Within optB86b-vdW, ZrBr4 [P2/c] (-3% equibiaxial strain in (001)) (remark: doubtful) is found to have a directional harmonic mean hole mass ⟨1/mh*⟩⁻¹ of 1.229 m₀.
ordered ZrGe0.5Si0.5O4 [I-4] (+1% equibiaxial strain in (100)) was studied in DFT-PBE, where its directional harmonic mean hole mass ⟨1/mh*⟩⁻¹ equals 1.528 m₀, its elastic strain energy equals 1.899 meV per atom and its mean in-plane stress (negative in compression) equals 3.199 GPa.
LaNiZnSi [Cmmm] was studied in DFT-PBE, where its DOS within ~0.2 eV of EF equals 0.778 states/eV per atom.
Within DFT-PBEsol, FeAl2 [I4/mmm] (on the lattice of RuAl2) (remark: doubtful) is found to have a DOS within ~0.2 eV of EF of 0.236 states/eV per atom.
Within DFT-PBE, TaNbO4 [Cmmm] is found to have a DOS within ~0.2 eV of EF of 0.480 states/eV per atom.
Within PET-OMat-S (machine-learned potential), PtPdNi2Si4 [Pm] (-1.6% equibiaxial strain in (001)) is found to have an average volume per atom of 13.5 Å³ per atom.
cubic BaTiO3 [Pm-3m] (+3% biaxial strain in the (001) plane, other dimensions held) was studied in rigid-ion Morse (force field), where its elastic strain energy equals 23.24 meV per atom and its mean in-plane stress (negative in compression) equals 8.925 GPa.
Li2CuW2O8 [P-1] (+3% uniaxial deformation along [100], cell otherwise fixed) was studied in PET-OMat-S (machine-learned potential), where its elastic strain energy equals 5.697 meV per atom and its uniaxial stress (tension positive) equals 5.199 GPa.